PBE0-D3(BJ)/SMD//B3LYP-D4 predicts that the aqueous cleavage of the Ga-O bond of Ga(OH)2(H2O)-OIn(OH)2(H2O) (a cluster model of an oxide of In, Ga, Zn or Sn, such as IGZO or ITO) by HF2⁻ (3 further explicit waters, etchant at 1 mol/L, a path on which the metal first binds the new group) (remark: this method missed its lab check; the change with temperature is unreliable; rough, as its top isn't a saddle; the metal has fewer neighbors than in many solids, so may react far more easily than its film; the metal may hold too few waters; ωB97M-V's barriers on metals are below measured ones; forms with a further bridge, which can be much lower, were left out) has a log10 of the Eyring rate per bond in s⁻¹ (80 °C, 1 mol/L of etchant) of 10.3.

LC-ωPBE-D3(BJ)/SMD//B3LYP-D4 gives HF₂⁻ attack on SiCl₃-Cl in water leading to Si–Cl cleavage (with 3 extra explicit water molecules and 1 M etchant, via an associative route) (remark: this method missed its lab check; the change with temperature is unreliable) a log10 of the Eyring rate per bond in s⁻¹ (80 °C, 1 mol/L of etchant) of 4.0.

PBE0-D3(BJ)/SMD//B3LYP-D4 predicts that HF attack in water that cleaves the Si–N bond at the SiH-NH corner of a Si₄(NH)₆ cage (a model of silicon nitride with the other corners H-capped) (with 3 extra explicit water molecules and 1 M etchant, via an associative route) (remark: this method missed its lab check; the change with temperature is unreliable; ωB97M-V's Si-N barriers are far below those from measured etch rates) has a log10 of the Eyring rate per bond in s⁻¹ (80 °C, 1 mol/L of etchant) of 8.2.

r2SCAN-D4/SMD//B3LYP-D4 predicts that the aqueous cleavage of the B-O bond of B(OH)2-OPO(OH)2 (a cluster model of borophosphosilicate glass) by water (associative pathway in pure water, 3 extra explicit H2O) (remark: this method missed its lab check; the change with temperature is unreliable) has a log10 of the Eyring rate per bond in s⁻¹ (80 °C, in pure water) of 8.6 and a log10 of the Eyring rate per bond in s⁻¹ (160 °C, in pure water) of 9.4.

ωB97M-V/C-PCM//B3LYP-D4 predicts that the aqueous-phase hydrolysis of the W-O linkage by water in the WO₂(OH)-OWO₂OH cluster representing WO₃ (3 extra explicit H2O, pure water, hydrolysis reaction) (remark: this method missed its lab check; the change with temperature is unreliable; the metal has fewer neighbors than in many solids, so may react far more easily than its film; the metal may hold too few waters; ωB97M-V's barriers on metals are below measured ones; forms with a further bridge, which can be much lower, were left out) has a log10 of the Eyring rate per bond in s⁻¹ (80 °C, in pure water) of 4.5 and a log10 of the Eyring rate per bond in s⁻¹ (160 °C, in pure water) of 5.8.

r2SCAN-D4/SMD//B3LYP-D4 predicts that aqueous-phase scission of the silicon–germanium bond in Si(GeH₃)₂(OH)-GeH₃ (a molecular model for SiGe) by HF (with 3 extra explicit water molecules and 1 M etchant, via an associative route) (remark: this method missed its lab check; the change with temperature is unreliable; ωB97M-V's barriers for Ge and SiGe are far above those from measured etch rates) has a log10 of the Eyring rate per bond in s⁻¹ (80 °C, 1 mol/L of etchant) of 0.5.

DLPNO-CCSD(T)/CBS//B3LYP-D4 plus ωB97M-V/SMD solvation gives the aqueous cleavage of the Al-F bond of AlF2(H2O)3-F by F⁻ (3 added explicit waters, c(etchant) = 1 mol/L, via initial addition of the new group to the metal) (remark: this method missed its lab check; the change with temperature is unreliable; ωB97M-V's barriers on metals are below measured ones) a log10 of the Eyring rate per bond in s⁻¹ (80 °C, 1 mol/L of etchant) of 5.2.

LC-ωPBE-D3(BJ)/SMD//B3LYP-D4 gives Si-O hydrolysis of Si(OH)₃-OAl(OH)₂(H₂O) (Al silicate cluster) aided by H₃PO₄(aq) (with 3 extra explicit water molecules and 1 M etchant, via an associative route) (remark: this method missed its lab check; the change with temperature is unreliable; the metal has fewer neighbors than in many solids, so may react far more easily than its film; the metal may hold too few waters; forms with a further bridge, which can be much lower, were left out) a log10 of the Eyring rate per bond in s⁻¹ (80 °C, 1 mol/L of etchant) of 1.4 and a log10 of the Eyring rate per bond in s⁻¹ (160 °C, 1 mol/L of etchant) of 2.1.

PBE0-D3(BJ)/SMD//B3LYP-D4 predicts that Si–O bond cleavage in the hafnium silicate cluster model Si(OH)₃–OHf(OH)₃ by F⁻ in aqueous solution (with 3 extra explicit water molecules and 1 M etchant, via an associative route) (remark: this method missed its lab check; the change with temperature is unreliable; the metal has fewer neighbors than in many solids, so may react far more easily than its film; the metal may hold too few waters; forms with a further bridge, which can be much lower, were left out) has a log10 of the Eyring rate per bond in s⁻¹ (80 °C, 1 mol/L of etchant) of 2.3.

PBE0-D3(BJ)/SMD//B3LYP-D4 gives the aqueous oxidation of the Si-Si bond of Si(SiH3)(PH2)(OH)-SiH3 (a cluster model of silicon with phosphorus) by HO2⁻ (stepwise oxidative pathway, 1 M etchant, 3 added explicit waters) (remark: this method missed its lab check; the change with temperature is unreliable) a log10 of the Eyring rate per bond in s⁻¹ (80 °C, 1 mol/L of etchant) of 6.2.

r2SCAN-D4/SMD//B3LYP-D4 predicts that SiGe oxide etching by HF₂⁻(aq) (cluster GeF₃-OSiH₃, Ge-O bond broken) (with 3 extra explicit water molecules and 1 M etchant, via an associative route) (remark: this method missed its lab check; the change with temperature is unreliable) has a log10 of the Eyring rate per bond in s⁻¹ (80 °C, 1 mol/L of etchant) of 5.6.

ωB97M-V/C-PCM//B3LYP-D4 predicts that hydrolytic Ge–O scission in aqueous acid (H₃O⁺) of the Ge(OH)₃-OSi(OH)₃ cluster representing the oxide of SiGe (with 3 extra explicit water molecules and 1 M etchant, via an associative route) (remark: this method missed its lab check; the change with temperature is unreliable; probably too high, as the hydronium must stay beside the bond) has a log10 of the Eyring rate per bond in s⁻¹ (80 °C, 1 mol/L of etchant) of 0.1 and a log10 of the Eyring rate per bond in s⁻¹ (160 °C, 1 mol/L of etchant) of 0.2.

PBE0-D3(BJ)/SMD//B3LYP-D4 gives the aqueous-phase reaction of H₂O₂ with the titanium silicate model cluster Ti(OH)₃–OSi(OH)₃ that breaks the Ti–O bond but preserves the O–O bond (3 added explicit waters, c(etchant) = 1 mol/L, via initial addition of the new group to the metal) (remark: this method missed its lab check; the change with temperature is unreliable; a lower path may exist; the metal has fewer neighbors than in many solids, so may react far more easily than its film; the metal may hold too few waters; ωB97M-V's barriers on metals are below measured ones; forms with a further bridge, which can be much lower, were left out) a log10 of the Eyring rate per bond in s⁻¹ (80 °C, 1 mol/L of etchant) of 4.1.

ωB97M-V/C-PCM//B3LYP-D4 gives aqueous-phase scission of the scandium–oxygen bond in Sc(OH)F(H₂O)-OSc(OH)₂(H₂O) (a molecular model for Sc₂O₃) by HCl (reactants plus 3 explicit H2O, preformed etchant complex conc. 1 M, incoming group attaches to the metal first) (remark: this method missed its lab check; the change with temperature is unreliable; the metal has fewer neighbors than in many solids, so may react far more easily than its film; the metal may hold too few waters; ωB97M-V's barriers on metals are below measured ones; forms with a further bridge, which can be much lower, were left out) a log10 of the Eyring rate per bond in s⁻¹ (80 °C, 1 mol/L of preassociated etchant) of 2.6.

LC-ωPBE-D3(BJ)/SMD//B3LYP-D4 gives the aqueous cleavage of the Ga-N bond of Ga(OH)2(H2O)-NH2 (a cluster model of GaN) by HF (3 further explicit waters, etchant at 1 mol/L, a path on which the metal first binds the new group) (remark: this method missed its lab check; the change with temperature is unreliable; the metal has fewer neighbors than in many solids, so may react far more easily than its film; the metal may hold too few waters; ωB97M-V's barriers on metals are below measured ones) a log10 of the Eyring rate per bond in s⁻¹ (80 °C, 1 mol/L of etchant) of 5.6.

PBE0-D3(BJ)/SMD//B3LYP-D4 predicts that HF-induced Si–O bond scission in Si(CH₃)(OH)₂–OSiH₃ (low-k OSG cluster model) in water (with 3 extra explicit water molecules and 1 M etchant, via an associative route) (remark: this method missed its lab check; the change with temperature is unreliable) has a log10 of the Eyring rate per bond in s⁻¹ (80 °C, 1 mol/L of etchant) of 0.4.

PBE0-D3(BJ)/SMD//B3LYP-D4 predicts that the aqueous-phase hydrolysis of the Si-O linkage by water in the Si(OH)₃-OSiH₃ cluster representing SiO₂ (associative pathway in pure water, 3 extra explicit H2O) (remark: this method missed its lab check; the change with temperature is unreliable) has a log10 of the Eyring rate per bond in s⁻¹ (80 °C, in pure water) of -0.6 and a log10 of the Eyring rate per bond in s⁻¹ (160 °C, in pure water) of 0.1.

PBE0-D3(BJ)/SMD//B3LYP-D4 gives the aqueous cleavage of the Si-H bond of Si(OSiH3)(SiH3)2-H (a cluster model of silicon's native oxide) by HF (3 further explicit waters, etchant at 1 mol/L, associative path) (remark: this method missed its lab check; the change with temperature is unreliable) a log10 of the Eyring rate per bond in s⁻¹ (80 °C, 1 mol/L of etchant) of 1.4.

LC-ωPBE-D3(BJ)/SMD//B3LYP-D4 gives the scission by aqueous HF₂⁻ of the Ta–N bond in a TaO(OH)₂-NHTaO(OH)₂ cluster modeling the oxidized surface of tantalum nitride (3 added explicit waters, c(etchant) = 1 mol/L, via initial addition of the new group to the metal) (remark: this method missed its lab check; the change with temperature is unreliable; the metal has fewer neighbors than in many solids, so may react far more easily than its film; the metal may hold too few waters; ωB97M-V's barriers on metals are below measured ones; forms with a further bridge, which can be much lower, were left out) a log10 of the Eyring rate per bond in s⁻¹ (80 °C, 1 mol/L of etchant) of 5.1.

PBE0-D3(BJ)/SMD//B3LYP-D4 predicts that the aqueous cleavage of the Si-As bond of SiH2(OH)-AsH2 (a cluster model of arsenic-doped silicon) by HF (with 3 extra explicit water molecules and 1 M etchant, via an associative route) (remark: this method missed its lab check; the change with temperature is unreliable) has a log10 of the Eyring rate per bond in s⁻¹ (80 °C, 1 mol/L of etchant) of 3.2.

r2SCAN-D4/SMD//B3LYP-D4 predicts that the aqueous cleavage of the Ge-S bond of GeH2(OH)-SGeH3 (a cluster model of GeS2) by acid hydrolysis with H3O⁺ (3 further explicit waters, etchant at 1 mol/L, direct path with no adduct) (remark: this method missed its lab check; the change with temperature is unreliable; probably too high, as the hydronium must stay beside the bond) has a log10 of the Eyring rate per bond in s⁻¹ (80 °C, 1 mol/L of etchant) of -2.1 and a log10 of the Eyring rate per bond in s⁻¹ (160 °C, 1 mol/L of etchant) of -1.1.

r2SCAN-D4/SMD//B3LYP-D4 predicts that the aqueous oxidation of the Si-H bond of Si(OSiH3)2(SiH3)-H (a cluster model of silicon's native oxide) by HO2⁻ (stepwise oxidative pathway, 1 M etchant, 3 added explicit waters) (remark: this method missed its lab check; the change with temperature is unreliable) has a log10 of the Eyring rate per bond in s⁻¹ (80 °C, 1 mol/L of etchant) of 7.6.

ωB97M-V/C-PCM//B3LYP-D4 predicts that the aqueous cleavage of the Si-N bond of Si(NH2)2-NH in the ring Si(NH2)2NH(SiH2NH) (a cluster model of silicon nitride) by water (associative pathway in pure water, 3 extra explicit H2O) (remark: this method missed its lab check; the change with temperature is unreliable; ωB97M-V's Si-N barriers are far below those from measured etch rates) has a log10 of the Eyring rate per bond in s⁻¹ (80 °C, in pure water) of 0.0 and a log10 of the Eyring rate per bond in s⁻¹ (160 °C, in pure water) of 0.9.

LC-ωPBE-D3(BJ)/SMD//B3LYP-D4 predicts that the aqueous oxidation of the Si-Si bond of Si(SiH3)F2-SiH3 (a cluster model of silicon) by H2SO5 (3 further explicit waters, etchant at 1 mol/L, its parts already together, multistep oxidation) (remark: this method missed its lab check; the change with temperature is unreliable) has a log10 of the Eyring rate per bond in s⁻¹ (80 °C, 1 mol/L of preassociated etchant) of -2.0 and a log10 of the Eyring rate per bond in s⁻¹ (130 °C, 1 mol/L of preassociated etchant) of -1.4.